{"compound": "m-HfO₂", "system": "fluorine–vacancy complex (F_O–Vac_O), in its lowest form at each charge", "method": "HSE06", "remark": "the pair may not be bound; not checked against measurements", "change in charged-state formation energy at E_F = VBM, q = +3, hydrostatic ΔV/V = -1.5% [meV]": 10, "change in charged-state formation energy at E_F = VBM, q = +3, hydrostatic ΔV/V = +1.5% [meV]": -59, "strain-induced shift in formation energy under -2% in-plane biaxial strain on (001), q = +3, E_F = E_VBM [meV]": -215, "strain-induced shift in formation energy under +2% in-plane biaxial strain on (001), q = +3, E_F = E_VBM [meV]": -48, "ΔE^f (q = +3, E_F = E_v, σ ∥ [100], ε = -1%) [meV]": -82, "ΔE^f (q = +3, E_F = E_v, σ ∥ [100], ε = +1%) [meV]": 69}
{"compound": "AlN", "system": "palladium dopant on an aluminum site (Pd_Al), in its lowest form at each charge", "method": "HSE06", "remark": "not checked against measurements", "change in charged-state formation energy at E_F = VBM, q = +1, hydrostatic ΔV/V = -1.5% [meV]": 104, "change in charged-state formation energy at E_F = VBM, q = +1, hydrostatic ΔV/V = +1.5% [meV]": -101, "strain-induced shift in formation energy under -2% in-plane biaxial strain on (001), q = +1, E_F = E_VBM [meV]": 212, "strain-induced shift in formation energy under +2% in-plane biaxial strain on (001), q = +1, E_F = E_VBM [meV]": -221, "change in defect formation energy at -1% strain under uniaxial stress along [100] for charge state +1, most favorable orientation, Fermi level at the VBM [meV]": 32, "change in defect formation energy at +1% strain under uniaxial stress along [100] for charge state +1, most favorable orientation, Fermi level at the VBM [meV]": -38}
{"compound": "4H-SiC", "space_group": "P63mc", "system": "interstitial Ru, in its lowest form at each charge", "method": "HSE06", "remark": "not checked against measurements", "change in charged-state formation energy at E_F = VBM, q = +2, hydrostatic ΔV/V = -1.5% [meV]": 242, "change in charged-state formation energy at E_F = VBM, q = +2, hydrostatic ΔV/V = +1.5% [meV]": -231, "strain-induced shift in formation energy under -2% in-plane biaxial strain on (001), q = +2, E_F = E_VBM [meV]": 886, "strain-induced shift in formation energy under +2% in-plane biaxial strain on (001), q = +2, E_F = E_VBM [meV]": -464, "change in defect formation energy at -1% strain under uniaxial stress along [100] for charge state +2, most favorable orientation, Fermi level at the VBM [meV]": 273, "change in defect formation energy at +1% strain under uniaxial stress along [100] for charge state +2, most favorable orientation, Fermi level at the VBM [meV]": -61}